Computed values

formula  case  method  Mn–O_carboxyl bond distance [Å]  min. Mn–water bond length [Å]  greatest manganese–oxygen bond length to an aqua ligand [Å]
aqueous [Mn(C2O4)(H2O)4]  octahedral, sextet, ligand bound by 2 carboxyl O; ligand, in any protonation state: oxalate  B3LYP-D4/C-PCM with no outer waters  2.150  2.222  2.258